1. single Ge interstitial in a-C:H with 36% H content, charge q = +1, E$_{F}$ − E$_{VBM}$ = E$_{g}$/2, mean of the per-cell minimum-energy sites: PBEsol on r²SCAN geometries (remark: not checked against measurements; the glass is a bond-switching model; charge or spin leaves the guest in some cells; the glass settled further in some cells) solution energy relative to bulk Ge 3.26 eV, solution energy relative to a free Ge atom -0.89 eV
2. Hf0.5Zr0.5O2/SiO2 on Si(001), O atom (bonded to 2 Si at 1.63 Å with an angle of 169°; 4.6 Å from the defect's centre; 0.2 Å into the Si from the Si/SiO2 interface at the channel's lower face) at an O vacancy (charge 0; 2.3 Å into the amorphous SiO2 from the SiO2/Hf0.5Zr0.5O2 interface nearest the channel's lower face) in a stack: PBEsol ΔSCF on HSE06 geometries (remark: atoms' shifts narrowly missed their lab check; one small model of the interface; includes a wider rearrangement of the stack; includes this model's interface dipole) O 1s XPS chemical shift from the mean line inside the amorphous SiO$_{2}$ on the top face of the channel in the defect-free stack -1.09 eV, initial-state part of the O 1s CLS referenced to the defect-free amorphous SiO$_{2}$ mean line on the channel's upper face -0.08 eV, relaxation (final-state) component of the O 1s BE shift with respect to the mean line in the undefected amorphous SiO$_{2}$ on the channel's upper face -1.01 eV
3. β-gallium(III) oxide [C2/m], P dopant on an O site, O site type: 4 × Ga at mean 2.01 Å, spin polarization 1 μB at q = +4 and 0 μB at q = +3: HISS (remark: it has rearranged away from the named sites; one charge is never the lowest (negative U); the same atoms are lower as another defect; an unsure charge correction; this method missed its lab check) (+4/+3) charge transition level above the VBM 2.13 eV, (+4/+3) charge transition level below the CBM 3.27 eV
4. Sr$_{5}$Ti$_{4}$O$_{13}$:La,Na (RP structure, 1 La_Sr and 1 Na_Sr per 2 f.u.), lowest-energy configuration found, zero stress, SG P1, ideal RP axes a ≤ b, single-domain, 0 K, strain held fixed: r²SCAN+rVV10 with PBEsol's Born charges and ε∞ (remark: this method missed its lab check; a very soft mode makes the permittivity uncertain along one axis; functionals disagree on whether it's polar; the cell is polar, so this may be a frozen ferroelectric's response) average total (electronic + ionic) dielectric constant 144, static κ along the a axis 183, static dielectric constant along b 220, static dielectric constant along c 28.2
5. AlN(0001), with NH2 on three in four of the top Al atoms and NH3 on the rest, after adsorbing 1.0 HCl per nm², 1.00 nm² cell: r²SCAN+rVV10 (remark: a rebuilt layer, which a real surface needn't reach; the polar slab has an unscreened field) back bonds broken per computational cell 3
6. Hf$_{0.5}$Zr$_{0.5}$O$_{2}$, polar orthorhombic phase (Pca21), (101) thin film, in-plane biaxial strain +2%, one Hf$_{16}$Zr$_{16}$O$_{64}$ quasirandom supercell, homogeneous ferroelectric switching along the polar/spacer layer-exchange path: HSE06 on r²SCAN+rVV10 geometries (remark: another path to the same state is lower) calculated energy gap (at the transition state) 6.21 eV
7. reaction O$_{3}$* → O$_{2}$* + O* on Rh(111) precovered with 1.3 hfac per nm², 1.57 nm² cell, hfac: hexafluoroacetylacetonate: harmonic transition-state theory on RPBE//rev-vdW-DF2 (remark: no saddle, as the path falls straight to the products; may be too fast, as any rise to the separated fragments isn't counted; a reactant or product has no intact minimum) common logarithm of the rate constant of the back reaction in s⁻¹ per site, at 300 °C and unit coverages -6.7
8. gas-phase proton-transfer reaction WCl$_{5}$I + HI → WCl$_{4}$I$_{2}$ + HCl: CCSD(T)//ωB97X-D3(BJ) (remark: the same calculation in ωB97M-V missed its lab check on transition metals' reaction enthalpies) ΔH$_{rxn}$ at 298 K -1.2 kJ/mol
9. gas-phase ligand exchange Ta((CH3)3CN)(N(CH3)2)3 + Al(CH3)3 → Ta((CH3)3CN)(N(CH3)2)2(CH3) + Al(N(CH3)2)(CH3)2: ωB97X-D3(BJ) reaction entropy ΔS$_{r}$ (298 K, 1 bar) 9.8 J/(mol K), ΔZPE of reaction 2.3 kJ/mol
10. monolayer WSe$_{2}$ capped with amorphous HfO$_{2}$, added F atom (bonded to 2 Hf at 2.08 to 2.13 Å with an angle of 105°; 1.4 Å into the amorphous HfO2 from the interface) at an O dangling bond (backed by two Hf) with F in place of the O (charge 0; 1.4 Å into the amorphous HfO2 from the interface) in a stack: HSE06 on HSE06+D3(BJ) geometries (remark: one small model of the interface) fluorine partial atomic charge (IAO scheme, ground state) -0.48 e
11. (101)-oriented alpha-cristobalite SiO$_{2}$ with 4.9 Q3 Si-OH surface sites per nm², band of the bend of OH bonded to Si (the lower in wavenumber of 2 such; one mode per cell) at the reacting site after the step O-HfI3* + H2S → O-HfI2(SH)* + HI (earlier: HfI4 binds at O-H and loses I as HI), computational cell 1.6 nm² in area: DFT (PBEsol) (remark: not checked against measurements; the product may have lower forms; rough, from few k-points) IR band intensity per simulation cell (sum over both field directions parallel to the surface) 15 km/mol
12. Pt interstitial in hydrogenated amorphous silicon carbonitride (a-SiCN:H, 39 at.% H), charge state 0, averaged over cells: DFT (r2SCAN) (remark: not checked against measurements; the glass is a bond-switching model; a lower path may be missing) energy barrier to migrate 10 Å from the most stable site 2.99 eV
13. the reaction AlClI2* → AlClI* + I* on Al-terminated NiAl(100): RPBE//rev-vdW-DF2 (remark: this method puts whole depositions too far uphill) energy of reaction with all species adsorbed separately -0.24 eV
14. clean (100) facet of TiN, ordered monolayer of the thiol C8H18S (R-SH → RS* + ½ H2, R = octyl), areal density 3.2 nm⁻², 2-molecule supercell: BEEF-vdW on rev-vdW-DF2 geometries (remark: this kind of calculation missed its lab check; such changes were mostly too negative) coating-induced work function change 0.92 eV
15. pristine Ru(0001) slab, band of the symmetric C-H stretch of CH2 bonded to C and three Ru (one mode per cell) at the reacting site after the step ZnEt2 → ZnEt* + Et*, computational cell 1.0 nm² in area: rev-vdW-DF2 (remark: not checked against measurements; the product may have lower forms) IR intensity per cell from the dynamic dipole normal to the surface 2.0 km/mol
16. rhombohedral (R3m) InGaZnO$_{4}$ in which 4% of the Zn is replaced by Sn ([Sn] = 4.9×10²⁰ cm⁻³), non-SOC calculation, crystal with distinct Ga and Zn layers, ordered array of charge-neutral dopants, undoped lattice constants from r2SCAN: DFT (r2SCAN) (remark: the same calculation in HSE06 missed its lab check) calculated doping-induced band gap change between the host-like band edges -0.088 eV
17. Si(100)-(2×1), with one NH2 and one H on each dimer, and every NH2 on the same side of the row, C atom (bonded to 2 H, C and Ga; one of 3 alike) of intact adsorbed GaEt3, coverage 0.85 per nm²: r²SCAN ΔSCF on r²SCAN+rVV10 geometries (remark: its lab check passed, but had no case like this) C 1s core ionization energy (relative to the vacuum level of the surface with no adsorbate, calibrated using one experimental peak) 287.43 eV
18. monoclinic (P21/c) Hf0.25Zr0.75O2 with La on 12.5% of the cation sites and compensating vacancies on 3.12% of the O sites, stress-free, one quasi-random Zr21Hf7La4O62 cell: r²SCAN+rVV10 (remark: not checked against measurements) direction-averaged optical permittivity 4.72
19. surface-hydroxylated alpha-Al$_{2}$O$_{3}$(0001) with bridged OH groups at an areal density of 15.3 nm⁻², ordered monolayer of the aminosilane C15H35NOSi (O-H* + R-SiMe2(NMe2) → O-SiMe2R* + HNMe2, R = 11-hydroxyundecyl), areal density 3.41 nm⁻², 2-molecule supercell: rev-vdW-DF2 number of tail bonds in the gauche conformation 1 per cell, mean molecule–substrate bond count 1 per molecule, mean d(Si_mol–O_surf) 1.68 angstrom
20. C [Fd-3m], W on C's site, charge -1, 1 unpaired electron, no free-carrier scattering, 1e20 defects/cm³: HSE06 (partly with r²SCAN force constants) + T-matrix and Boltzmann transport (remark: the same calculation in r2SCAN missed its lab check on dopants that give free carriers; leaves out scattering by the defect's spin or reorientation; rough, as its electronic state depends on the k-points; the force constants are rough) phonon thermal conductivity at 300 K with the defect's mass mismatch but unchanged force constants 524 W m⁻¹ K⁻¹, lattice thermal conductivity κ$_{L}$ at 300 K including only the force-constant perturbation of the defect 687 W m⁻¹ K⁻¹
21. N diffusion along the coincidence interface of Ru(0001) with O-terminated α-quartz SiO2(0001), 13:4 coincidence cell, rotation angle 13.9°, SiO$_{2}$ strained by -0.9% and -0.9%: DFT (r2SCAN) (remark: this method missed its lab check; an idealized interface; some host atoms leave their sites in the lowest form) activation energy for migration of interstitial N along [2$\bar{1}$$\bar{1}$0] 2.09 eV, activation energy for migration of interstitial N along [01$\bar{1}$0] 2.09 eV
22. bare Pd(111), ordered monolayer of the carboxylic acid C5H10O2 (R-COOH → RCOO* + ½ H2, R = butyl), 5.09 molecules per nm², 1 per cell: optB88-vdW on rev-vdW-DF2 geometries (remark: not checked against measurements; r2SCAN+rVV10's magnetism here may be an artefact; noisy by about 0.05 eV) φ (uncoated substrate) 5.59 eV
23. Au [Fm-3m], La on Au's site at the coherent twin boundary on (111): r²SCAN (VASP) relaxation volume Ω$_{rel}$ in the bulk-like region distant from the fault 16.5 Å^3
24. I transfer from adsorbed SiI$_{3}$OCH(CH$_{3}$)$_{2}$ to the Si/Ti-terminated C54-TiSi$_{2}$(131) surface (unit cell with a < b < c) to give SiI$_{2}$OCH(CH$_{3}$)$_{2}$* and I*: rev-vdW-DF2 (remark: this method missed its lab check; it probably has a faster way to split) apparent activation barrier, referenced to the gas-phase reactant -2.92 eV
25. HfZrO4 [Pc], La on Zr's site next to Sc on Hf's site, an ordered alloy, in its lowest form at each charge: DFT (r2SCAN) (remark: the pair may not be bound; not checked against measurements) lowest eigenvalue of the elastic dipole tensor in charge state -2, with the Fermi level at the VBM (positive for lattice expansion) 13.1 eV, intermediate principal double-force moment of the defect (elastic dipole, positive = expansive), charge -2, Fermi level at the top of the valence band 20.2 eV, elastic dipole tensor, max. principal value (q = -2, E$_{F}$ at VBM, > 0 for expansion) 26.6 eV
26. wurtzite (B4) ZnO with a bare (10$\bar{1}$0) surface, surface Zn atom (bonded to 3 O, and to O of the adsorbate; level with the adsorbate-free surface's top heavy atom) beside the adsorbed product of the step AlMe2(OiPr) → AlMe(OiPr)* + Me*, coverage 0.75 × 10¹⁴ cm⁻²: PBEsol ΔSCF on r²SCAN+rVV10 geometries (remark: its lab check passed, but had no case like this; its calibration, in a metal, may not carry over; the product may have lower forms) Zn 2p3/2 core ionization energy (relative to the vacuum level of the surface with no adsorbate, calibrated using one experimental peak) 1026.18 eV
27. niobium monocarbide (NbC) [Fm$\bar{3}$m], vanadium diffusion by exchange with a vacancy, on the Nb sublattice, in a pair with one Nb vacancy: RPBE on r²SCAN geometries (remark: the same calculation in r2SCAN missed its lab check; the ideal crystal is unstable in this method) E$_{a}$ for diffusion at constant c$_{v}$ 4.31 eV
28. sphalerite-type ZnO with Li and Sc occupying 4.17% and 4.17% of the cation sublattice, respectively, fully relaxed Zn$_{44}$Li$_{2}$Sc$_{2}$O$_{48}$ supercell, one special quasi-random structure: HSE06 on r²SCAN+rVV10 geometries (remark: this method missed its lab check) calculated energy gap (counting any defect levels) 2.44 eV
29. bromellite (beryllia), O monovacancy neighboring a Li dopant on a Be site, charge +1, atom: Li with 3 O at 1.77 to 1.80 Å, part of the defect: HSE06 ΔSCF on r²SCAN geometries (remark: such values missed their lab check, which had only other elements) Li 1s core-level shift with respect to Li_Be in the -1 charge state 2.47 eV
30. a-HfO$_{2}$ with OH coverage of 6.7 nm⁻², N atom (bonded to H, and to O and 2 Hf of the surface) of intact adsorbed NH, coverage 0.84 × 10¹⁴ cm⁻²: r²SCAN+rVV10 (remark: one small patch, and a learned potential made the glass; a bond of the surface opens) internuclear distance of the nitrogen-hydrogen bond 1.02 angstrom, N–O bond length to the surface 1.45 angstrom, N–Hf bond length to the surface 2.21 angstrom, vertical position with respect to the top non-H surface atom prior to adsorption -2.2 angstrom
31. P substituting for Si at the coincidence interface of tetragonal MoSi2(110) with two sheets of graphene, one solute atom per 0.71 nm², matched at 4:13 surface cells, rotated by 13.9°, graphene strained by 2.1% and 1.8%: RPBE+D4 (remark: not checked against measurements; an idealized interface, with no sites tried inside the graphene) impurity segregation energy at the most favourable site with respect to a substitutional lattice site in bulk MoSi$_{2}$ (negative = exothermic) -0.31 eV
32. Si–Si bond cleavage by water in the Si cluster model Si(SiH$_{3}$)(OH)$_{2}$-SiH$_{3}$ in the aqueous phase, 1 extra explicit H2O, pure water with no added etchant, stepwise via adduct: ωB97M-V/SMD//B3LYP-D4 (remark: this method missed its lab check) effective activation Gibbs energy at 25 °C (maximum rise above the lowest preceding minimum, reactants included) 111.6 kJ/mol, log10 k (Eyring, per bond, k in s⁻¹, 25 °C, pure water) -6.8